Computed values

DFT (r2SCAN) run on Li3Tb2DyS6 in C2/m finished: electron effective mass along the a axis = 0.44 mₑ, conduction-band effective mass along b = 0.44 mₑ, electron effective mass perpendicular to the ab plane = 0.54 mₑ
r²SCAN+U run on MgVO3 in Pnma finished: electron effective mass along the a axis = 0.61 mₑ, effective electron mass in the c direction = 1.4 mₑ, conduction-band effective mass along b = 27 mₑ
r²SCAN+rVV10 run on Li2LaBiSe4 in P2/m finished: conduction-band effective mass along b = 0.20 mₑ, effective electron mass at 2° to the c direction = 0.40 mₑ, me* (2° from a*) = 1.6 mₑ
r²SCAN+rVV10 run on C12H17NO3 in P-1 finished: electron m* at 2° relative to [01−1] = 1.1 mₑ, electron m* at 16° relative to [111] = 8.0 mₑ, electron m* at 26° relative to [1−1−1] = 14 mₑ
r²SCAN+U run on InVCl2F in P4/mmm finished: ab-plane effective electron mass = 0.40 mₑ, effective electron mass in the c direction = 0.19 mₑ
r²SCAN+rVV10 run on Cs2AmBr6 in P-3m1 finished: ab-plane effective electron mass = 2.3 mₑ, effective electron mass in the c direction = 18 mₑ
r²SCAN+rVV10 run on K3Np2PuS6 in C2/m finished: conduction-band effective mass along b = 2.1 mₑ, electron effective mass along the a axis = 3.9 mₑ, electron effective mass perpendicular to the ab plane = 42 mₑ
r²SCAN+rVV10 run on K5BrCl4 in R-3m finished: ab-plane effective electron mass = 0.44 mₑ, effective electron mass in the c direction = 0.43 mₑ
DFT (r2SCAN) run on NaYZn2F8 in I422 finished: ab-plane effective electron mass = 0.60 mₑ, effective electron mass in the c direction = 0.57 mₑ
DFT (r2SCAN) run on Ag3(PO4)2 in P21/c finished: conduction-band effective mass along b = 1.5 mₑ, electron m* at 19° relative to the a–b plane normal = 1.7 mₑ, electron effective mass at 19° from the a axis = 13 mₑ
r²SCAN+rVV10 run on BaAg2Te2 in Pnma finished: conduction-band effective mass along b = 0.21 mₑ, electron effective mass along the a axis = 1.3 mₑ, effective electron mass in the c direction = 1.4 mₑ
r²SCAN+rVV10 run on Na2ScPuSe4 in P2/m finished: conduction-band effective mass along b = 6.3 mₑ, electron effective mass at 2° from the a axis = 26 mₑ